Computed values

* BaSrZrSnO6 (F-43m), uniaxial strain ε = +3% along [001]: rigid-ion Morse (force field) energy relative to the unstrained cell 9.804 meV/atom, uniaxial stress, positive in tension 7.045 GPa
* ordered Hg0.25Zn0.75S (P-4m2), +2.4% isotropic strain within the (001) plane: PBE+D3(BJ) volume 22 Å³ per atom